- SnPb2Mg2S5 (R-3m, #166), (11-20) slab, 5.9 Å film: r²SCAN valence band maximum below the vacuum level 4.30 eV
- Zr2C (R-3m), (11-20) surface, 8.3 Å film: MS0 calculated band-gap energy 0.00 eV
- Y2MgS3 (I4/mmm, #139), (100) slab, 7.6 Å film: r²SCAN surface formation energy 1.10 J m⁻²
- BiSr2F2 (I4/mmm, #139), (101) slab, 15.5 Å film: GGA-PBEsol D(E) averaged from about 0.2 eV below to about 0.2 eV above EF 0.105 states/eV per atom
- InPd2Y2 (P4/mbm, #127), (100) slab, 3.8 Å film: MS-B86bl electron work function 3.05 eV
- SnGaPt4 (P4/mmm, #123), point defect Zn_Ga, 1 in 4: r2SCAN+SOC (remark: doubtful: it includes the strain energy of another functional's geometry) substitutional energy 0.90 eV
- AlZn2Ba (R3m, #160): sX-LDA calculated band-gap energy 0.00 eV
- CdSe (P42/mnm), (001) surface, 6.5 Å film: GGA-PBEsol surface formation energy 0.37 J m⁻²
- NaAlP2S6 (Fdd2), neutral Na interstitial, 40-atom cell, from the pure elements: GGA-PBEsol ΔEf -0.33 eV
- Al3Fe2 (I4/mmm, #139), (001) slab, 21.4 Å film: GGA-PBEsol magnetization M 0.01 μB per atom
- ordered VW2.5Mo2.5 (C2/m, #12), neutral point defect v_V, 36-atom cell: HSE D(E) averaged from about 0.4 eV below to about 0.4 eV above EF 0.415 states/eV per atom
- Al2Ta2Hf, slab model of the (100) surface, about 11 Å thick (on the ordered crystal's own axes), with Mg for the outermost Al: GGA-PBEsol electron work function 3.92 eV
- Cu2CaAs2 (Cmme, #67), point defect Zn_Cu (5-fold site), 1 in 12: DFT-LDA D(E) averaged from about 0.4 eV below to about 0.4 eV above EF 0.272 states/eV per atom
- SrPdAuSn2 (P4/nmm), (100) surface, 9.3 Å film: PET-MAD-S 1.6 (machine-learned potential) surface formation energy 0.74 J m⁻²
- chalcopyrite copper gallium sulfide (I-42d, #122), point defect I_S, 1 in 16: HSE calculated largest Eg near the Fermi energy 1.619 eV, calculated E_gap (HOMO-LUMO) 0.000 eV; vs expt.: undoped CuGaS2 (I-42d): band gap = 2.4 eV
- Ag2Y3Si4 (C2/m, #12), neutral point defect V_Y (site 1 of 2), 27-atom cell, from the pure elements: r²SCAN ΔEf 3.84 eV